Calculated properties

MACE-MPA-0 (machine-learned potential) run on trigonal Ga3LiNa2S3Se3 in P31m finished: formation energy = -0.77 eV/atom
DFT-LDA run on rhombohedral Hf2CN in R-3m, -0.5% biaxial epitaxial strain on (0001), i.e. {111} referred to the cubic parent cell finished: density of states within about 0.4 eV of the Fermi level = 0.235 states/eV per atom
DFT (PBE) run on hexagonal Au2Ba in P6/mmm, (11-20) face, 4.8 Å thin film (remark: doubtful) finished: density of states within about 0.2 eV of the Fermi level = 0.312 states/eV per atom
DFT (PBEsol) run on monoclinic gold monoselenide in C2/m, (010) face, 5.6 Å thin film finished: mean distance to the nearest neighbour = 2.462 Å, distance between the film's outermost nuclei = 4.195 Å, shortest distance between two atoms = 2.404 Å